Relaxed structures from a DFT study of these cases:
- an O vacancy with added NH near the interface of nitrided SiO2 on the polar faces of 4H-SiC
- an O vacancy near the interface of nitrided SiO2 on the polar faces of 4H-SiC

They can include metastable forms and reference structures, such as a clean host or a free molecule. Learned potentials proposed many of the starting structures, and made any amorphous part.

A periodic cell (C83H4N14O61Si122, charge -2), relaxed in r2SCAN:
284
Lattice="11.0972 0 0 -0.4268 11.089 0 -0.4669 -0.38 26.8402" pbc="T T T"
C 7.985 0.7 0.541
C 2.021 2.061 0.713
C 3.29 7.289 0.696
C 0.209 7.949 0.687
C 10.126 2.945 0.795
C 6.34 6.522 0.757
N 5.003 1.386 0.912
C 1.216 5.057 0.859
N 8.37 8.794 0.884
N 5.4 9.566 0.852
N 2.448 10.251 0.934
N 10.541 10.972 0.897
N 7.087 3.61 0.96
N 4.19 4.29 0.969
N 9.252 5.825 0.996
Si 9.722 1.147 1.31
Si 5.025 7.86 1.28
Si 1.996 8.55 1.333
Si 10.044 9.289 1.297
Si 7.093 10.019 1.254
Si 1.574 0.325 1.368
Si 6.686 1.898 1.359
Si 3.755 2.589 1.362
Si 0.758 3.336 1.422
Si 8.774 4.129 1.436
Si 5.843 4.781 1.435
Si 2.94 5.521 1.429
Si 8.052 7.082 1.405
Si 4.144 10.764 1.368
Si -0.156 6.248 1.471
C 1.58 0.384 3.248
C 9.681 1.135 3.212
C 6.708 1.863 3.245
C 4.994 7.778 3.196
C 1.993 8.502 3.228
C 10.127 9.238 3.205
C 7.13 10.036 3.182
C 3.712 2.595 3.255
C 0.746 3.336 3.29
C 8.832 4.091 3.3
C 5.857 4.833 3.298
C 2.881 5.569 3.293
C -0.12 6.292 3.318
C 7.977 7.06 3.274
C 4.145 10.737 3.25
Si 8.846 10.487 3.844
Si 6.279 0.146 3.864
Si 3.29 0.872 3.882
Si 0.302 1.6 3.881
Si 8.408 2.357 3.873
Si 5.428 3.095 3.895
Si 2.458 3.832 3.909
Si 10.546 4.568 3.914
Si 7.561 5.333 3.913
Si 4.587 6.065 3.9
Si 1.591 6.792 3.894
Si 9.688 7.542 3.898
Si 6.708 8.302 3.855
Si 3.71 9.014 3.855
Si 0.723 9.746 3.868
C 6.29 0.14 5.776
C 3.303 0.877 5.784
C 0.314 1.612 5.775
C 8.426 2.353 5.777
C 5.444 3.097 5.786
C 2.46 3.838 5.794
C 10.561 4.572 5.798
C 7.569 5.327 5.799
C 4.591 6.068 5.79
C 1.6 6.794 5.793
C 9.7 7.54 5.789
C 6.707 8.286 5.765
C 3.724 9.007 5.769
C 0.739 9.739 5.77
C 8.85 10.484 5.752
Si 1.592 0.374 6.392
Si 9.703 1.113 6.387
Si 6.72 1.863 6.405
Si 3.738 2.605 6.406
Si 0.748 3.338 6.4
Si 8.845 4.087 6.398
Si 5.862 4.829 6.414
Si 2.887 5.567 6.409
Si -0.117 6.308 6.402
Si 7.989 7.055 6.41
Si 5.008 7.788 6.409
Si 2.019 8.517 6.411
Si 10.128 9.264 6.404
Si 7.142 10.001 6.396
Si 4.153 10.733 6.403
C 1.591 0.373 8.279
C 9.697 1.112 8.274
C 6.714 1.869 8.301
C 3.74 2.61 8.29
C 0.744 3.344 8.288
C 8.837 4.095 8.277
C 5.856 4.829 8.309
C 2.885 5.57 8.294
C -0.124 6.315 8.284
C 7.988 7.053 8.309
C 5.001 7.785 8.308
C 2.013 8.519 8.316
C 10.127 9.267 8.305
C 7.135 10.001 8.298
C 4.148 10.733 8.307
Si -0.11 -0.098 8.932
Si 7.992 0.635 8.93
Si 5.006 1.373 8.934
Si 2.04 2.088 8.887
Si 10.103 2.845 8.867
Si 7.138 3.6 8.929
Si 4.151 4.334 8.944
Si 1.171 5.101 8.891
Si 9.275 5.814 8.925
Si 6.279 6.555 8.938
Si 0.3 8.03 8.946
Si 8.419 8.78 8.934
Si 5.428 9.504 8.943
Si 2.437 10.242 8.948
Si 3.296 7.29 8.953
C 10.094 2.847 10.721
C -0.104 -0.085 10.844
C 7.992 0.641 10.828
C 5.001 1.376 10.831
C 2.047 2.081 10.751
C 7.143 3.607 10.826
C 1.169 5.115 10.758
C 9.278 5.815 10.828
C 6.28 6.556 10.841
C 8.418 8.79 10.834
C 5.417 9.495 10.848
C 4.151 4.337 10.86
C 3.286 7.281 10.862
C 0.286 8.031 10.857
C 2.428 10.236 10.863
Si 0.738 3.344 11.163
Si 9.71 1.157 11.439
Si 6.709 1.881 11.441
Si 8.872 4.077 11.431
Si 7.998 7.058 11.434
Si 1.602 0.408 11.506
Si 3.708 2.603 11.464
Si 5.872 4.83 11.474
Si 2.846 5.554 11.491
Si -0.112 6.289 11.487
Si 4.988 7.764 11.49
Si 1.991 8.504 11.487
Si 10.125 9.29 11.473
Si 7.122 10.011 11.45
Si 4.143 10.738 11.464
C 0.747 3.332 12.892
C 9.729 1.18 13.341
C 6.696 1.894 13.314
C 8.914 4.074 13.344
C 8.006 7.071 13.307
C 7.119 10.017 13.343
C 3.697 2.619 13.377
C 5.912 4.839 13.398
C 2.834 5.513 13.432
C -0.119 6.264 13.447
C 4.977 7.729 13.421
C 1.975 8.498 13.382
C 10.121 9.324 13.392
C 4.148 10.719 13.361
C 1.601 0.428 13.497
Si 6.266 0.169 13.947
Si 0.361 1.841 13.925
Si 8.429 2.387 13.927
Si 2.229 3.747 13.91
Si -0.365 4.394 13.901
Si 7.671 5.342 13.912
Si 9.687 7.594 13.948
Si 3.694 8.993 13.931
Si 8.812 10.566 13.946
Si 3.342 0.896 13.997
Si 5.43 3.131 13.984
Si 6.706 8.274 13.971
Si 4.559 5.971 14.055
Si 1.575 6.741 14.074
Si 0.724 9.762 14.072
C 0.747 3.314 15.212
O 7.961 5.444 15.546
H 6.722 8.264 15.454
O 3.64 0.975 15.635
O 3.5 8.939 15.564
O 8.546 10.736 15.585
N 6.307 0.402 15.701
N 8.482 2.263 15.654
O 4.56 5.692 15.709
N 9.517 7.784 15.673
N 5.392 3.104 15.761
N 0.747 9.439 15.833
N 1.632 6.801 15.872
Si 7.933 0.749 16.223
H 8.155 3.074 16.164
Si 5.063 1.458 16.287
H 0.727 3.291 16.302
Si 2.141 8.442 16.294
Si 8.986 6.339 16.429
Si 5.005 4.494 16.726
O 10.344 5.455 16.738
Si -0.612 8.785 16.7
Si 0.61 6.266 17.181
O 6.127 5.155 17.719
O 8.204 6.792 17.746
O 0.031 7.695 17.738
O 7.88 0.8 17.811
O 3.913 3.932 17.837
O 2.597 8.428 17.83
O 9.76 9.693 17.836
O 4.905 1.513 17.912
Si 6.869 6.342 18.522
O 1.159 5.66 18.612
Si 3.996 2.585 18.75
O 5.937 7.656 18.72
O 0.272 0.654 18.841
O 2.512 1.988 18.974
Si 10.007 10.465 19.227
Si 7.61 0.352 19.319
Si 2.458 8.851 19.365
O 6.011 10.316 19.393
O 2.073 10.423 19.385
Si 1.716 0.741 19.578
O 9.001 -0.268 19.82
Si 5.518 8.808 19.782
O 7.438 5.791 19.925
Si 0.675 6.374 20.026
O 3.927 8.757 20.024
O 10.132 6.208 20.116
O 1.418 7.837 20.098
O 7.412 1.72 20.155
O 4.627 2.8 20.216
O -0.369 9.803 20.561
Si 8.798 5.515 20.759
O 8.92 3.885 20.881
O 1.406 0.867 21.177
O 6.208 8.408 21.181
Si 7.912 2.698 21.358
O 1.181 5.65 21.388
Si 5.118 2.607 21.743
Si 0.206 10.669 21.835
O 6.539 3.378 21.908
O 5.435 1.066 22.151
O 8.555 6.15 22.212
O 7.579 10.409 22.165
O 8.646 1.819 22.504
Si 6.592 9.191 22.529
O 3.967 3.112 22.74
O 10.51 0.024 22.769
O 1.266 9.907 22.792
Si 8.956 0.31 23.015
Si 1.277 5.784 22.997
O 5.294 9.806 23.258
O 2.32 6.933 23.435
Si 5.279 0.241 23.542
O 1.827 4.375 23.534
Si 7.721 6.6 23.505
O 7.332 8.157 23.478
O 6.391 5.692 23.657
O -0.12 6.119 23.721
O 3.714 0.237 23.858
Si 3.172 3.655 24.035
Si 2.037 10.364 24.159
O 8.608 -0.011 24.573
O 4.578 7.306 24.635
O 6.147 0.872 24.767
O 4.196 4.67 24.762
Si 5.287 5.857 24.824
O 8.631 6.513 24.81
Si 2.986 7.523 24.782
O 2.587 9.064 24.912
O 2.63 2.525 25.05
O 1.498 0.131 25.112
Si 10.124 6.038 25.106
O -0.065 2.139 25.188
O 8.276 2.355 25.331
O 9.987 4.452 25.437
Si 7.604 0.858 25.534
Si 1.409 1.649 25.691
Si 9.736 2.899 25.829
O 2.533 6.703 26.107
O -0.288 7.144 26.106
O 6.114 5.882 26.195
H 0.798 4.685 26.61

A periodic cell (C83H4N14O61Si122, charge -2), relaxed in r2SCAN:
284
Lattice="11.0972 0 0 -0.4268 11.089 0 -0.4669 -0.38 26.8402" pbc="T T T"
C 7.99 0.707 0.537
C 2.032 2.064 0.706
C 6.344 6.519 0.748
C 3.291 7.293 0.688
C 0.211 7.951 0.677
C 10.135 2.942 0.79
N 5.01 1.383 0.914
C 1.221 5.062 0.857
N 8.38 8.79 0.877
N 5.41 9.57 0.857
N 2.454 10.254 0.932
N 10.548 10.974 0.889
N 7.1 3.613 0.962
N 4.199 4.29 0.964
N 9.256 5.827 0.994
Si 9.734 1.138 1.307
Si 6.686 1.908 1.349
Si 5.032 7.857 1.278
Si 1.998 8.555 1.328
Si 10.051 9.292 1.295
Si 7.109 10.012 1.252
Si 1.581 0.329 1.359
Si 3.763 2.594 1.361
Si 0.769 3.337 1.423
Si 8.782 4.14 1.428
Si 5.847 4.781 1.435
Si 2.949 5.519 1.425
Si 8.054 7.079 1.399
Si 4.143 10.763 1.358
Si -0.153 6.254 1.463
C 1.582 0.385 3.241
C 9.689 1.139 3.205
C 6.715 1.862 3.234
C 3.716 2.597 3.25
C 4.999 7.777 3.187
C 1.995 8.502 3.219
C 10.131 9.244 3.203
C 7.135 10.034 3.175
C 4.146 10.739 3.239
C 0.751 3.34 3.284
C 8.838 4.093 3.289
C 5.862 4.834 3.294
C 2.887 5.569 3.286
C -0.114 6.292 3.308
C 7.987 7.061 3.269
Si 8.844 10.494 3.847
Si 6.281 0.145 3.874
Si 3.291 0.876 3.89
Si 0.305 1.612 3.887
Si 8.414 2.359 3.889
Si 5.43 3.095 3.898
Si 2.458 3.835 3.914
Si 10.553 4.567 3.925
Si 7.564 5.332 3.922
Si 4.587 6.068 3.904
Si 1.596 6.792 3.908
Si 9.697 7.543 3.907
Si 6.706 8.302 3.856
Si 3.714 9.011 3.859
Si 0.727 9.746 3.874
C 8.844 10.49 5.747
C 6.281 0.143 5.765
C 3.294 0.881 5.775
C 0.307 1.617 5.771
C 8.42 2.358 5.773
C 5.434 3.099 5.777
C 2.451 3.842 5.789
C 10.556 4.576 5.796
C 7.567 5.328 5.795
C 4.583 6.069 5.783
C 1.592 6.798 5.79
C 9.697 7.543 5.787
C 6.703 8.288 5.754
C 3.715 9.008 5.756
C 0.732 9.747 5.764
Si 1.587 0.383 6.406
Si 9.698 1.122 6.403
Si 6.713 1.866 6.408
Si 3.728 2.607 6.415
Si 0.742 3.344 6.42
Si 8.844 4.088 6.417
Si 5.858 4.83 6.418
Si 2.877 5.57 6.423
Si -0.119 6.309 6.421
Si 7.986 7.056 6.418
Si 5.001 7.79 6.411
Si 2.011 8.522 6.421
Si 10.124 9.266 6.415
Si 7.134 10.005 6.401
Si 4.144 10.733 6.405
C 1.589 0.384 8.278
C 9.701 1.122 8.275
C 6.712 1.87 8.277
C 3.731 2.612 8.283
C 0.745 3.349 8.289
C 8.843 4.092 8.282
C 5.856 4.831 8.29
C 2.878 5.573 8.293
C -0.121 6.312 8.291
C 7.99 7.054 8.299
C 5.002 7.787 8.287
C 2.006 8.525 8.306
C 10.127 9.268 8.297
C 7.134 10.003 8.281
C 4.14 10.73 8.284
Si -0.11 -0.096 8.944
Si 7.992 0.64 8.926
Si 5.003 1.369 8.921
Si 2.029 2.1 8.921
Si 10.121 2.853 8.91
Si 7.137 3.598 8.929
Si 4.153 4.338 8.946
Si 1.168 5.091 8.93
Si 9.277 5.814 8.942
Si 6.279 6.556 8.939
Si 3.295 7.299 8.949
Si 8.418 8.783 8.939
Si 5.425 9.507 8.937
Si 0.297 8.026 8.962
Si 2.43 10.249 8.957
C -0.106 -0.089 10.832
C 7.991 0.644 10.799
C 5 1.364 10.779
C 2.042 2.093 10.782
C 10.13 2.856 10.762
C 7.141 3.601 10.8
C 4.163 4.344 10.829
C 1.176 5.104 10.794
C 9.277 5.812 10.827
C 6.283 6.558 10.824
C 3.29 7.302 10.826
C 8.419 8.792 10.821
C 5.418 9.5 10.822
C 0.282 8.019 10.864
C 2.417 10.247 10.857
Si 0.773 3.353 11.342
Si 9.702 1.151 11.447
Si 6.696 1.875 11.424
Si 8.862 4.069 11.441
Si 7.998 7.06 11.438
Si 7.121 10.018 11.447
Si 4.139 10.744 11.45
Si 1.582 0.416 11.53
Si 3.732 2.611 11.454
Si 5.875 4.828 11.47
Si 2.875 5.567 11.492
Si -0.118 6.271 11.527
Si 4.992 7.772 11.481
Si 1.99 8.507 11.488
Si 10.122 9.292 11.485
C 0.821 3.354 13.103
C 9.691 1.167 13.297
C 6.675 1.877 13.262
C 3.766 2.606 13.29
C 8.868 4.056 13.302
C 2.897 5.583 13.349
C 8.005 7.074 13.296
C 7.103 10.025 13.319
C 4.118 10.726 13.327
C 5.916 4.843 13.374
C 4.989 7.759 13.395
C 1.966 8.493 13.369
C 10.109 9.324 13.386
C 1.569 0.437 13.513
C -0.133 6.24 13.485
Si 6.238 0.176 13.935
Si 7.67 5.329 13.905
Si 3.686 9.004 13.914
Si 8.786 10.578 13.949
Si 3.323 0.933 13.985
Si 0.249 1.823 13.981
Si 8.364 2.366 13.985
Si 5.443 3.114 13.953
Si 10.627 4.325 13.987
Si 4.579 6.003 14.02
Si 9.686 7.593 13.961
Si 6.71 8.292 13.955
Si 2.448 3.819 14.068
Si 1.595 6.713 14.072
Si 0.718 9.762 14.065
C -0.14 3.026 15.45
H 6.721 8.279 15.436
O 7.967 5.482 15.521
O 3.493 8.956 15.543
O 3.601 0.971 15.616
N 8.252 2.284 15.623
O 8.526 10.704 15.578
N 6.237 0.357 15.675
N 5.326 3.105 15.717
O 4.604 5.738 15.67
N 9.511 7.793 15.679
N 0.738 9.451 15.823
H 0.8 3.302 15.921
N 1.65 6.818 15.864
Si 7.89 0.794 16.164
H 10.18 2.817 16.169
Si 5.036 1.458 16.251
Si 2.138 8.462 16.28
Si 8.986 6.337 16.428
Si 4.976 4.495 16.674
O 10.357 5.482 16.748
Si -0.619 8.796 16.696
Si 0.627 6.279 17.165
O 6.1 5.16 17.686
O 0.056 7.712 17.729
O 7.852 0.671 17.768
O 3.911 3.954 17.833
O 8.204 6.782 17.751
O 2.601 8.472 17.819
O 9.758 9.688 17.85
O 4.879 1.516 17.883
Si 6.857 6.317 18.495
O 1.175 5.674 18.603
Si 3.993 2.599 18.716
O 5.943 7.642 18.733
O 0.281 0.653 18.848
O 2.51 2.007 18.991
Si 10.002 10.475 19.225
Si 7.608 0.333 19.284
Si 2.461 8.863 19.359
O 2.087 10.436 19.424
O 6.013 10.298 19.458
Si 1.723 0.754 19.581
O 9.01 -0.237 19.841
Si 5.515 8.786 19.791
O 7.43 5.762 19.907
Si 0.677 6.387 20
O 3.922 8.736 20.031
O 7.405 1.716 20.119
O 10.137 6.206 20.114
O 1.415 7.85 20.096
O 4.628 2.799 20.198
O -0.377 9.805 20.567
Si 8.796 5.504 20.727
O 8.933 3.877 20.88
O 1.402 0.877 21.189
O 6.18 8.366 21.208
Si 7.915 2.683 21.316
O 1.189 5.66 21.373
Si 5.127 2.603 21.709
Si 0.205 10.672 21.825
O 6.55 3.363 21.895
O 5.431 1.06 22.143
O 8.552 6.144 22.192
O 7.591 10.371 22.171
O 8.637 1.8 22.48
Si 6.585 9.169 22.53
O 3.991 3.11 22.736
O 10.52 0.018 22.788
O 1.264 9.906 22.795
Si 8.96 0.297 22.988
Si 1.292 5.782 22.971
O 5.306 9.807 23.28
O 2.341 6.921 23.434
Si 5.279 0.242 23.528
O 1.835 4.372 23.523
Si 7.722 6.588 23.48
O 7.317 8.14 23.5
O 6.393 5.677 23.657
O -0.097 6.121 23.719
O 3.719 0.232 23.871
Si 3.184 3.654 24.012
Si 2.039 10.357 24.148
O 8.61 0.002 24.564
O 4.588 7.306 24.671
O 6.137 0.885 24.769
O 4.192 4.672 24.768
Si 5.293 5.85 24.817
O 8.635 6.494 24.793
Si 2.992 7.52 24.776
O 2.582 9.057 24.918
O 2.642 2.532 25.047
O 1.51 0.125 25.124
Si 10.132 6.041 25.083
O -0.053 2.145 25.199
O 8.276 2.367 25.336
Si 7.6 0.867 25.504
O 10.004 4.458 25.452
Si 1.427 1.648 25.674
Si 9.741 2.904 25.815
O 2.53 6.703 26.109
O -0.293 7.146 26.103
O 6.125 5.861 26.196
H 0.8 4.688 26.608

A periodic cell (C83H4N14O61Si122, charge -1, net moment 1 μB), relaxed in r2SCAN:
284
Lattice="11.0972 0 0 -0.4268 11.089 0 -0.4669 -0.38 26.8402" pbc="T T T"
C 7.989 0.706 0.538
C 2.031 2.062 0.708
C 6.344 6.517 0.749
C 3.29 7.291 0.688
C 0.211 7.95 0.679
C 10.134 2.941 0.791
N 5.009 1.381 0.917
C 1.22 5.061 0.859
N 8.379 8.789 0.88
N 5.41 9.569 0.859
N 2.453 10.253 0.935
N 10.547 10.973 0.892
N 7.099 3.612 0.965
N 4.198 4.288 0.966
N 9.255 5.826 0.998
Si 7.108 10.011 1.25
Si 9.733 1.138 1.305
Si 6.685 1.906 1.347
Si 5.031 7.856 1.275
Si 1.997 8.554 1.327
Si 10.05 9.291 1.293
Si 1.58 0.328 1.357
Si 3.762 2.592 1.359
Si 0.768 3.335 1.422
Si 8.782 4.138 1.427
Si 5.847 4.78 1.433
Si 2.948 5.518 1.423
Si 8.053 7.078 1.398
Si 4.143 10.761 1.357
Si -0.154 6.252 1.462
C 1.581 0.383 3.244
C 9.688 1.138 3.207
C 6.715 1.861 3.236
C 4.998 7.776 3.189
C 1.995 8.501 3.222
C 10.13 9.243 3.205
C 7.134 10.033 3.177
C 4.146 10.737 3.241
C 3.716 2.596 3.252
C 0.75 3.338 3.287
C 8.837 4.092 3.292
C 5.861 4.832 3.297
C 2.886 5.568 3.288
C -0.115 6.291 3.311
C 7.986 7.06 3.271
Si 8.843 10.492 3.844
Si 6.281 0.143 3.872
Si 3.29 0.874 3.887
Si 0.304 1.61 3.884
Si 8.413 2.357 3.886
Si 5.429 3.093 3.895
Si 2.457 3.833 3.911
Si 10.552 4.565 3.922
Si 7.563 5.331 3.919
Si 4.587 6.066 3.901
Si 1.595 6.791 3.905
Si 9.696 7.542 3.904
Si 6.705 8.301 3.853
Si 3.714 9.009 3.857
Si 0.726 9.744 3.872
C 8.843 10.488 5.75
C 6.28 0.141 5.768
C 3.293 0.878 5.778
C 0.306 1.615 5.774
C 8.419 2.356 5.776
C 5.434 3.098 5.779
C 2.451 3.84 5.791
C 10.555 4.574 5.798
C 7.566 5.327 5.797
C 4.583 6.067 5.785
C 1.592 6.797 5.792
C 9.696 7.541 5.788
C 6.701 8.286 5.757
C 3.714 9.007 5.76
C 0.732 9.745 5.767
Si 1.586 0.38 6.401
Si 9.697 1.12 6.399
Si 6.712 1.864 6.404
Si 3.728 2.605 6.41
Si 0.741 3.342 6.414
Si 8.843 4.086 6.412
Si 5.857 4.829 6.413
Si 2.877 5.569 6.417
Si -0.12 6.307 6.415
Si 7.985 7.054 6.414
Si 5 7.789 6.407
Si 2.01 8.521 6.417
Si 10.123 9.264 6.41
Si 7.134 10.003 6.397
Si 4.144 10.732 6.402
C 1.588 0.38 8.28
C 9.7 1.12 8.277
C 6.711 1.868 8.281
C 3.731 2.609 8.286
C 0.744 3.346 8.29
C 8.842 4.09 8.284
C 5.855 4.829 8.292
C 2.877 5.571 8.295
C -0.123 6.311 8.291
C 7.988 7.052 8.3
C 5 7.785 8.291
C 2.006 8.522 8.31
C 10.126 9.266 8.299
C 7.133 10.001 8.284
C 4.14 10.729 8.289
Si -0.111 -0.099 8.939
Si 7.991 0.637 8.923
Si 5.004 1.367 8.916
Si 2.028 2.096 8.911
Si 10.12 2.85 8.902
Si 7.136 3.596 8.924
Si 4.154 4.336 8.937
Si 1.165 5.09 8.918
Si 9.274 5.813 8.935
Si 6.279 6.554 8.935
Si 3.294 7.296 8.943
Si 8.417 8.781 8.935
Si 5.425 9.504 8.934
Si 0.295 8.025 8.957
Si 2.43 10.247 8.953
C -0.107 -0.092 10.832
C 7.99 0.642 10.803
C 5.003 1.36 10.787
C 2.041 2.089 10.781
C 10.128 2.854 10.764
C 7.14 3.6 10.803
C 4.16 4.341 10.832
C 1.172 5.102 10.792
C 9.275 5.811 10.826
C 6.282 6.556 10.826
C 3.289 7.3 10.834
C 8.418 8.791 10.823
C 5.418 9.497 10.827
C 0.28 8.018 10.865
C 2.417 10.243 10.861
Si 0.764 3.349 11.313
Si 9.701 1.146 11.442
Si 6.701 1.874 11.426
Si 3.738 2.598 11.425
Si 8.859 4.072 11.435
Si 7.997 7.06 11.435
Si 7.122 10.015 11.448
Si 1.58 0.407 11.523
Si 5.878 4.828 11.466
Si 2.872 5.574 11.464
Si -0.125 6.274 11.517
Si 4.996 7.77 11.482
Si 1.986 8.507 11.487
Si 10.119 9.29 11.483
Si 4.14 10.736 11.451
C 0.815 3.352 13.093
C 9.693 1.167 13.296
C 6.677 1.878 13.268
C 3.767 2.596 13.292
C 8.868 4.056 13.3
C 8.002 7.074 13.295
C 7.102 10.023 13.323
C 4.121 10.722 13.334
C 5.917 4.843 13.377
C 2.887 5.578 13.361
C 4.984 7.752 13.401
C 1.964 8.488 13.37
C 10.108 9.322 13.387
C 1.568 0.432 13.516
C -0.14 6.239 13.482
Si 2.455 3.812 13.83
Si 6.244 0.175 13.944
Si 7.671 5.334 13.908
Si 3.684 8.998 13.922
Si 3.323 0.907 13.989
Si 0.244 1.804 13.973
Si 8.371 2.367 13.99
Si 5.462 3.119 13.964
Si 10.61 4.342 13.976
Si 4.59 6 14.033
Si 9.676 7.597 13.966
Si 6.709 8.29 13.962
Si 8.785 10.574 13.954
Si 1.572 6.729 14.079
Si 0.713 9.753 14.072
C -0.072 3.054 15.424
H 6.714 8.275 15.442
O 7.962 5.483 15.523
O 3.487 8.947 15.548
O 3.599 0.993 15.613
N 8.296 2.292 15.629
O 8.53 10.709 15.579
N 6.247 0.373 15.68
N 5.317 3.11 15.719
O 4.571 5.713 15.675
N 9.504 7.795 15.68
H 0.917 3.342 15.809
N 0.738 9.439 15.823
N 1.641 6.8 15.864
Si 7.906 0.807 16.177
H 10.33 2.87 16.231
Si 5.042 1.46 16.263
Si 2.135 8.449 16.293
Si 8.978 6.342 16.435
Si 4.994 4.497 16.697
O 10.349 5.481 16.738
Si -0.628 8.802 16.702
Si 0.611 6.282 17.181
O 6.108 5.169 17.692
O 0.046 7.716 17.729
O 7.855 0.69 17.776
O 3.907 3.947 17.825
O 8.201 6.789 17.754
O 2.6 8.443 17.825
O 9.756 9.7 17.846
O 4.882 1.52 17.888
Si 6.858 6.332 18.514
O 1.164 5.673 18.606
Si 3.989 2.597 18.729
O 5.934 7.65 18.731
O 0.272 0.661 18.849
O 2.506 2.001 18.979
Si 9.997 10.479 19.231
Si 7.604 0.337 19.292
Si 2.456 8.857 19.363
O 6.004 10.306 19.443
O 2.075 10.43 19.393
Si 1.718 0.749 19.578
O 9.001 -0.246 19.84
Si 5.51 8.795 19.794
O 7.429 5.774 19.918
Si 0.673 6.382 20.016
O 3.917 8.744 20.034
O 7.402 1.718 20.123
O 10.133 6.206 20.115
O 1.41 7.845 20.097
O 4.623 2.804 20.202
O -0.375 9.807 20.564
Si 8.795 5.505 20.74
O 8.928 3.878 20.876
O 1.412 0.869 21.185
O 6.185 8.377 21.202
Si 7.913 2.687 21.323
O 1.188 5.654 21.381
Si 5.124 2.605 21.718
Si 0.206 10.669 21.828
O 6.546 3.367 21.897
O 5.427 1.062 22.144
O 8.557 6.14 22.203
O 7.584 10.382 22.172
O 8.637 1.806 22.484
Si 6.586 9.175 22.531
O 3.985 3.113 22.739
O 10.519 0.022 22.782
O 1.263 9.902 22.796
Si 8.96 0.302 22.991
Si 1.292 5.779 22.981
O 5.3 9.805 23.276
O 2.345 6.918 23.435
Si 5.276 0.241 23.529
O 1.831 4.37 23.533
Si 7.723 6.593 23.488
O 7.321 8.145 23.495
O 6.393 5.682 23.659
O -0.098 6.124 23.723
O 3.715 0.231 23.871
Si 3.183 3.655 24.02
Si 2.037 10.355 24.151
O 8.613 0.003 24.566
O 4.589 7.308 24.681
O 6.136 0.881 24.769
O 4.193 4.672 24.772
Si 5.293 5.85 24.82
O 8.634 6.502 24.801
Si 2.993 7.52 24.779
O 2.579 9.056 24.922
O 1.506 0.123 25.125
O 2.644 2.53 25.053
Si 10.13 6.043 25.086
O -0.054 2.147 25.2
O 8.274 2.367 25.339
Si 7.599 0.867 25.503
O 10 4.46 25.455
Si 1.425 1.647 25.673
Si 9.739 2.905 25.814
O 2.528 6.702 26.111
O -0.291 7.145 26.108
O 6.127 5.858 26.199
H 0.798 4.687 26.609
